RPBE on r2SCAN geometries predicts that an excess Mo atom in non-crystalline Ru70Ta30 (relaxation started from the biggest holes in the network, averaged over sites) (remark: not checked against measurements; a learned potential made the glass; a lower path may be missing) has a solution energy at the transition state of the lowest-barrier hop (bulk Mo reference) of 2.07 eV.

r2SCAN predicts that an excess Cu atom in non-crystalline Pd80Si20 (relaxation started from the biggest holes in the network, averaged over sites) (remark: not checked against measurements; a learned potential made the glass; some hops end in hardly any well) has a solution energy at the transition state of the lowest-barrier hop (bulk Cu reference) of 1.24 eV.

r2SCAN gives an excess Cu atom in non-crystalline Ru80P20 (relaxation started from the biggest holes in the network, averaged over sites) (remark: not checked against measurements; a learned potential made the glass; other atoms move most in some hops) a solution energy at the transition state of the lowest-barrier hop (bulk Cu reference) of 1.88 eV.

RPBE on r2SCAN geometries gives an excess Ru atom in non-crystalline Ru72B28 (relaxation started from the biggest holes in the network, averaged over sites) (remark: not checked against measurements; a learned potential made the glass; other atoms move most in some hops; a lower path may be missing) a solution energy at the transition state of the lowest-barrier hop (bulk Ru reference) of 2.49 eV.

PBEsol on r2SCAN geometries gives an excess Si atom in non-crystalline Cu50Ta50 (relaxation started from the biggest holes in the network, averaged over sites) (remark: not checked against measurements; a learned potential made the glass; other atoms move most in some hops) a solution energy at the transition state of the lowest-barrier hop (bulk Si reference) of 0.02 eV.

RPBE on r2SCAN geometries gives an excess Pt atom in non-crystalline Pd78Cu6Si16 (relaxation started from the biggest holes in the network, averaged over sites) (remark: not checked against measurements; a learned potential made the glass; other atoms move most in some hops) a solution energy at the transition state of the lowest-barrier hop (bulk Pt reference) of 1.06 eV.

RPBE on r2SCAN geometries gives an excess Li atom in non-crystalline Ru50Ta50 (relaxation started from the biggest holes in the network, averaged over sites) (remark: not checked against measurements; a learned potential made the glass; some hops end in hardly any well) a solution energy at the transition state of the lowest-barrier hop (bulk Li reference) of 1.67 eV.

RPBE on r2SCAN geometries gives an excess Au atom in non-crystalline Ni50Zr50 (relaxation started from the biggest holes in the network, averaged over sites) (remark: not checked against measurements; a learned potential made the glass; other atoms move most in some hops) a solution energy at the transition state of the lowest-barrier hop (bulk Au reference) of 0.56 eV.